According to DFT-PBEsol, trigonal Mg₇CdS₅Se₃ in P3m1, no. 156 has a volume of 24.1 Å³/atom.
At the r2SCAN+D3(BJ) level, cubic CdCaRb₂F₆ in Fm3̄m, no. 225 shows a hole mass (harmonic mean over directions) of 1.604 m_e.
According to hybrid DFT (HSE06), BaPb2S3 in P-3m1 has a mean electron effective mass of 0.26 m_e.
At the PET-OMat-S (machine-learned potential) level, tetragonal AlIr₂Ti in I4/mmm, no. 139 shows a volume of 14.5 Å³/atom.
According to hybrid DFT (HSE06), orthorhombic ZnHgCd₂Se₄ in Amm2, no. 38 has a calculated band gap of 1.09 eV.
At the SCAN level, CsCl-type PdMn (-2.4% biaxial strain in the (001) plane) (remark: not the ground state) shows a density of states within about 0.2 eV of the Fermi level of 0.367 states/eV per atom, a mean Fermi velocity of 6.388 10⁵ m/s, a spin polarisation near the Fermi level of -25.35 % and a largest spin moment on one atom of 4.167 μB. Experiment gives unstrained PdMn (CuAuI type, P4/mmm) an ordered moment of 4.4 μB (for Mn, 298 K, neutron diffraction).
At the SevenNet-0 (machine-learned potential) level, rhombohedral BiZn₂SbO₆ in R3̄, no. 148 shows an elastic constant C44 of 44.60 GPa, a Poisson's ratio (Hill average) of 0.351, a longitudinal speed of sound in a polycrystal of 5.206 km/s, a transverse speed of sound in a polycrystal of 2.497 km/s and an elastic Debye temperature of 351.0 K.
At the rMS-RPBEl level, orthorhombic Pd₃Rb₂Se₄ in Fmmm, no. 69 (remark: doubtful) shows a mean electron effective mass of 0.87 m_e.